crystal  space group  system  method  remark  result
Al13Ge2P10Sb5  P1  close pair  PBEsol  doubtful: the reference from which the result counts may be unsound  pair interaction energy (negative = attractive) 0.195 eV
NiAg$_{2}$Al$_{5}$  R3m, #160  (11$\bar{2}$0) surface plane, 4.3 Å slab  PBEsol  doubtful: the cells may differ in a second way, such as a distortion that only some of them made, so their differences needn't come from the stated change  work function Φ 4.43 eV
CaHf2Ir2  Fmmm  -  r²SCAN  -  mean atomic volume 21.9 Å^3/atom
Y$_{12}$Sc$_{12}$ON$_{23}$  C2, #5  -  r²SCAN  -  unit-cell edge length a 10.54 Å; lattice constant b 14.06 Å; c-axis length 9.448 Å
Cd$_{2}$Cu$_{3}$Ga  P6$_{3}$/mmc, #194  -  SevenNet-l3i5 (machine-learned potential)  -  polycrystalline shear modulus in the Voigt-Reuss-Hill approximation 22.22 GPa; modulus of elasticity (Hill average) 62.32 GPa; elastic stiffness c11 134.9 GPa; elastic stiffness c12 89.42 GPa; elastic stiffness c13 88.79 GPa; elastic stiffness c33 154.0 GPa
NiCuAl$_{2}$  R3m, #160  (11$\bar{2}$0) surface plane, 4.1 Å slab  LDA  -  electronic density of states near the Fermi level (within about 0.2 eV) 0.713 states/eV per atom
TaS2  -  sheet  LDA  -  electronic density of states near the Fermi level (within about 0.4 eV) 0.449 states/eV per atom
HfZrMoN$_{3}$  P$\bar{6}$m2, #187  neutral molybdenum monovacancy (V$_\text{Mo}$), 48-atom cell, chemical potentials of the pure elements  MS-B86bl  doubtful: it includes the strain energy of another functional's geometry  E$_{form}$ -0.02 eV
La$_{6}$In$_{2}$NF  Fm$\bar{3}$m, #225  -  rev-vdW-DF2  -  electronic density of states near the Fermi level (within about 0.4 eV) 0.642 states/eV per atom
La$_{3}$Ni$_{2}$N$_{3}$P$_{2}$  I4/mmm, #139  neutral nitrogen monovacancy (V$_\text{N}$) (next to 1 P), 50-atom cell, chemical potentials of the pure elements  PBEsol  -  E$_{form}$ 2.00 eV
Li$_{2}$MgIn  Fm$\bar{3}$m, #225  (110) surface plane, 9.4 Å slab  HSE12s+SOC  -  calculated electronic band gap 0.00 eV
Hf2ZrNi  P4/mmm  (110) surface, 6.7 Å film  r²SCAN  -  electronic density of states near the Fermi level (within about 0.2 eV) 1.125 states/eV per atom
Zr$_{2}$Pd$_{4}$ZnAl  P$\bar{3}$m1, #164  (10$\bar{1}$0) surface plane, 3.7 Å slab  r²SCAN  -  surface energy 2.11 J/m2
MgLa$_{2}$VO$_{6}$  R$\bar{3}$, #148  -  PBEsol  -  electronic density of states near the Fermi level (within about 0.4 eV) 0.354 states/eV per atom; spin polarisation of the electronic states near the Fermi level 96.47 %; largest on-site spin moment 0.789 μ_B
TlSbP2S6  P21  Cd substituting for Tl, 1 in 4  AM05  -  total magnetic moment per cell 1 μ_B; largest on-site spin moment 0.628 μ_B
CuGa$_{4}$Al  I4/mcm, #140  -  HSE06  doubtful: it includes the strain energy of another functional's geometry  formation enthalpy -0.02 eV/atom
La3Rh2PtSn3  P31m  neutral Pt-on-Rh antisite, 27-atom cell, from the pure elements  PBEsol  -  E$_{form}$ -0.74 eV
Sb$_{2}$S$_{3}$  -  neutral sulfur monovacancy (V$_\text{S}$) (3-fold site) in a sheet, periodic cell with 30 atoms  PBEsol  -  ionization energy 5.08 eV
Nb$_{6}$C$_{3}$N  R3, #146  neutral antisite carbon on the nitrogen sublattice (C$_\text{N}$), periodic cell with 40 atoms  r²SCAN  -  average nearest-neighbor outward relaxation at the defect site 0.006 Å; maximum atomic displacement in the host lattice 0.024 Å
ZrTaV$_{2}$Ge$_{2}$  P4mm, #99  titanium atom occupying a zirconium lattice site (Ti$_\text{Zr}$), 1 in every 4 substituted  HSE06  -  electronic density of states near the Fermi level (within about 0.4 eV) 0.315 states/eV per atom
Ti$_{3}$Cu$_{2}$Ga  P4/mmm, #123  -  PBEsol  -  electronic density of states near the Fermi level (within about 0.2 eV) 0.995 states/eV per atom; polycrystalline shear modulus in the Voigt-Reuss-Hill approximation 52.75 GPa; modulus of elasticity (Hill average) 140.4 GPa; elastic stiffness c11 164.3 GPa; elastic stiffness c12 115.1 GPa; elastic stiffness c13 124.3 GPa
MgY$_{2}$Cu$_{2}$  P4/mbm, #127  (100) surface plane, 3.8 Å slab  SCAN+rVV10  doubtful  electronic density of states near the Fermi level (within about 0.2 eV) 0.756 states/eV per atom
CuCdAlS$_{3}$  Cm, #8  (010) surface plane, 7.6 Å slab  r2SCAN+D3(BJ)-ATM  doubtful: it includes the strain energy of another functional's geometry  surface energy 0.62 J/m2
Ti$_{5}$Ta$_{5}$W$_{2}$  C2/m, #12  neutral antisite tungsten on the tantalum sublattice (W$_\text{Ta}$) (site 3 of 3), 36-atom cell, chemical potentials of the pure elements  HSE06  doubtful: it includes the strain energy of another functional's geometry  E$_{form}$ -0.27 eV